{"formula": "TlRuCl6", "sg": "C2/c", "xc": "r2SCAN+rVV10", "E_form [eV/atom]": -0.9}
{"formula": "Co2GeSi", "sg": "P21", "xc": "DFT (r2SCAN)", "E_form [eV/atom]": -0.2}
{"formula": "LiZnVF6", "sg": "P321", "xc": "r2SCAN+U", "E_form [eV/atom]": -3.0}
{"formula": "Sr4Al5Ge6", "sg": "Cmc2_1", "xc": "DFT (r2SCAN)", "E_form [eV/atom]": -0.5}
{"formula": "trilithium borate", "sg": "P2_1/c", "xc": "DFT (r2SCAN)", "E_form [eV/atom]": -2.4}
{"formula": "NiV4S8", "sg": "P63/mmc", "xc": "DFT (r2SCAN)", "E_form [eV/atom]": -1.0}
{"formula": "CaCuMg30O32", "sg": "P4/mmm", "xc": "r2SCAN+U", "E_form [eV/atom]": -3.0}
{"formula": "Pd3Cu", "sg": "Imm2", "xc": "DFT (r2SCAN)", "E_form [eV/atom]": 0.0}
{"formula": "CaPd3P", "sg": "P4/nmm", "xc": "DFT (r2SCAN)", "E_form [eV/atom]": -0.9}
{"formula": "ordered IrSn0.75Ge0.25", "sg": "Pm", "xc": "DFT (r2SCAN)", "E_form [eV/atom]": -0.2}
{"formula": "CaPd2Al", "sg": "Pmmn", "xc": "DFT (r2SCAN)", "E_form [eV/atom]": -0.8}
{"formula": "BaLa4Te5", "sg": "C2/m", "xc": "r2SCAN+rVV10", "E_form [eV/atom]": -1.9}
{"formula": "ordered Ta0.75Nb0.25Mo2", "sg": "Immm", "xc": "DFT (r2SCAN)", "E_form [eV/atom]": -0.2}
{"formula": "Sc2CBr2", "sg": "P-3m1", "xc": "r2SCAN+rVV10", "E_form [eV/atom]": -1.5}
{"formula": "Ho5Ni2Sb", "sg": "I4/mcm", "xc": "DFT (r2SCAN)", "E_form [eV/atom]": -0.6}
{"formula": "NaAgTiBr6", "sg": "P312", "xc": "r2SCAN+rVV10", "E_form [eV/atom]": -1.2}